With r2SCAN, we obtain for tetragonal sodium ferrate(V) [I4/mmm] (remark: not the ground state) an atomic volume of 12.9 Å³/atom.
As measured, unstrained CaTiO3 (perovskite) has a band gap of 3.5 eV (approximate value). With GW (G₀W₀@HSE06), we obtain for tetragonal calcium titanate perovskite (+1.5% [110] uniaxial strain) a computed bandgap of 4.30 eV.
With r2SCAN, we obtain for Ta2V3Rh [R-3m] a mean density of states in a window of roughly ±0.2 eV centred on E_F of 1.043 states/eV per atom, a Hill shear modulus of 86.65 GPa, an E_Hill of 231.0 GPa, a second-order elastic constant C11 of 335.6 GPa, a second-order elastic constant C12 of 167.8 GPa and a second-order elastic constant C13 of 169.5 GPa.
Calculations on orthorhombic VNiO4 [Imma] (biaxially strained by -1.2% in the (001) plane) with PBEsol (remark: doubtful) yield an energy relative to the unstrained structure of 4.565 meV/atom and a mean biaxial stress (tension positive) of -6.709 GPa.